hybrid DFT (HSE06) predicts that mercury at the gallium position in wurtzite GaN (charge +1, spin 1, about Cs symmetry, nucleus: Ga with 4 N at 1.93 to 1.95 Å, 1.95 Å from the atom with the most spin, mean of 3 alike) (remark: the isotropic part lacks core polarization) has a smallest-magnitude principal value of the ⁶⁹Ga hyperfine tensor of -40.1 MHz, a ⁶⁹Ga principal hyperfine coupling constant (second largest in magnitude) of -41.4 MHz and a ⁶⁹Ga A-tensor eigenvalue of largest magnitude of -42.0 MHz. hybrid DFT (HSE06) gives a complex of a lithium interstitial and carbon at the oxygen position in beta-Ga2O3 in C2/m (charge 0, spin 1/2, on the O site with 4 Ga at a mean 2.01 Å, about C1 symmetry, nucleus: Ga with 3 O at 1.82 to 1.94 Å, 1 C at 1.92 Å and 1 Li at 2.33 Å, 1.92 Å from the atom with the most spin) (remark: this charge is never the stable one; the isotropic part lacks core polarization) a smallest-magnitude principal value of the ⁶⁹Ga hyperfine tensor of -131 MHz, a ⁶⁹Ga principal hyperfine coupling constant (second largest in magnitude) of -143 MHz and a ⁶⁹Ga A-tensor eigenvalue of largest magnitude of -144 MHz. hybrid DFT (HSE06) gives a complex of silicon at the arsenic position and a gallium antisite on the arsenic site in ZB GaAs (charge 0, spin 1/2, about C1 symmetry, nucleus: Ga with 3 As at 2.42 to 2.49 Å and 1 Ga at 2.50 Å, 2.5 Å from the atom with the most spin) (remark: sensitive to the k-mesh; the isotropic part lacks core polarization) a smallest-magnitude principal value of the ⁶⁹Ga hyperfine tensor of 134 MHz, a ⁶⁹Ga principal hyperfine coupling constant (second largest in magnitude) of 137 MHz and a ⁶⁹Ga A-tensor eigenvalue of largest magnitude of 235 MHz. hybrid DFT (HSE06) predicts that a complex of a zinc antisite on the gallium site and tungsten at the indium position in monoclinic InGaZnO4 in P2/m (Ga and Zn ordered in rows, charge 0, spin 1, on the In site with 6 O at a mean 2.19 Å, about Cs symmetry, nucleus: Ga with 5 O at 1.86 to 2.16 Å, 3.6 Å from the atom with the most spin) (remark: sensitive to the k-mesh; rough, as it's sensitive to the k-mesh; the isotropic part lacks core polarization) has a smallest-magnitude principal value of the ⁶⁹Ga hyperfine tensor of 11.6 MHz, a ⁶⁹Ga principal hyperfine coupling constant (second largest in magnitude) of 11.6 MHz and a ⁶⁹Ga A-tensor eigenvalue of largest magnitude of 13.5 MHz. hybrid DFT (HSE06) gives a complex of gallium at the germanium position and gallium at the germanium position in rutile GeO2 (charge 0, spin 1, about Cs symmetry, nucleus: Ga with 6 O at 1.87 to 2.08 Å, part of the defect, 2.04 Å from the atom with the most spin) (remark: the isotropic part lacks core polarization) a smallest-magnitude principal value of the ⁶⁹Ga hyperfine tensor of -35.2 MHz, a ⁶⁹Ga principal hyperfine coupling constant (second largest in magnitude) of -36.1 MHz and a ⁶⁹Ga A-tensor eigenvalue of largest magnitude of -38.0 MHz. hybrid DFT (HSE06) predicts that a complex of the gallium vacancy and tellurium at the phosphorus position in zinc-blende GaP (charge +1, spin 3/2, about C3v symmetry, nucleus: Ga with 4 P at 2.35 to 2.37 Å, 2.36 Å from the atom with the most spin, mean of 3 alike) (remark: the ground state is unsure; the isotropic part lacks core polarization) has a smallest-magnitude principal value of the ⁶⁹Ga hyperfine tensor of -11.8 MHz, a ⁶⁹Ga principal hyperfine coupling constant (second largest in magnitude) of -15.9 MHz and a ⁶⁹Ga A-tensor eigenvalue of largest magnitude of -16.9 MHz.